Benchmark for CoMnO3 (R-3)

### Lattice constant a
| source | value | notes |
|---|---|---|
| r²SCAN | 4.903 Å | calculated |
| PBE | 4.892 Å | calculated |
| PBEsol | 4.813 Å | calculated |
| PBE+U | 5.002 Å | calculated |
| expt. | 4.933 Å | ilmenite, 298 K |

### Curie temperature
| source | value | notes |
|---|---|---|
| r2SCAN+U fit to orders, Monte Carlo | 213 K | calculated |
| expt. | 391 K | - |
| expt. | 397 K | ilmenite |

### Net moment
| source | value | notes |
|---|---|---|
| LDA | 0 μB/atom | calculated |
| HSE06 | 0 μB/atom | calculated |
| AM05+SOC | 0.001 μB/atom | calculated |
| r²SCAN | 0 μB/atom | calculated |
| SCAN | 0 μB/atom | calculated |
| PBEsol | 0 μB/atom | calculated |
| r2SCAN+U | 0 μB/atom | calculated |
| r2SCAN+rVV10 | 0 μB/atom | calculated |
| PBE | 0 μB/atom | calculated |
| AM05 | 0 μB/atom | calculated |
| optPBE-vdW | 0 μB/atom | calculated |
| PBE+U | 0 μB/atom | calculated |
| expt. | 0.144 μB | saturation moment per atom, ilmenite, extrapolated to 0 K and infinite field |
| expt. | 0.14 μB | saturation moment per atom, ilmenite, approximate, per formula unit |